DFT results

Compound, Symmetry, System, Functional, Remark, Result
bare monoclinic ZrO2(001), -, "Cl atom (in ClMoO2; bonded to Mo) of reacted MoO2Cl2 (split into ClMoO2 (on O and Zr) and Cl (on Zr)), coverage 0.93 per nm²", HSE06 ΔSCF on r²SCAN+rVV10 geometries, "its lab check passed, but had no case like this; the surface is metastable, as it has a lower form; other products may be lower", BE(Cl 2p3/2) relative to E_vac of the surface prior to adsorption (single-line experimental calibration) 204.91 eV
reaction of HCl with Sc(OH)F(H₂O)–OSc(OH)₂(H₂O) (model compound for Sc₂O₃) that cleaves the Sc–O linkage in aqueous solution, -, "etchant conc. 1 M, its parts pre-associated, 3 added explicit waters, alternate to the lowest path located, metal takes up the entering group first", r²SCAN-D4/SMD//B3LYP-D4, "this method missed its lab check; the metal has fewer neighbors than in many solids, so may react far more easily than its film; the metal may hold too few waters; ωB97M-V's barriers on metals are below measured ones; forms with a further bridge, which can be much lower, were left out", "free energy of activation ΔG_act (25 °C, max. rise from reactants or any prior minimum) 49.1 kJ mol⁻¹"
magnesium monoxide, "Fm3̄m, no. 225", "Co substitutional on Mg (Co_Mg), charge 0, spin 3/2, about D2h symmetry, nucleus: O with 5 Mg at 2.09 to 2.10 Å and 1 Co at 2.12 Å, 2.12 Å from the atom with the most spin, mean of 2 alike", HSE06, -, p-orbital spin population in the atom's PAW sphere 0.037 electrons
"dried amorphous SiO2, with strained, exposed Si and 1.4 free OH per nm²", -, "N atom (bonded to H, C and Si; accepting an H bond from O, donating an H bond to O) of intact adsorbed SiH2(NHtBu)2, coverage 0.69 per nm²", HSE06 ΔSCF on r²SCAN+rVV10 geometries, "its lab check passed, but had no case like this; one small patch, and a learned potential made the glass; the surface is metastable, as it has a lower form", BE(N 1s) relative to E_vac of the surface prior to adsorption (single-line experimental calibration) 404.77 eV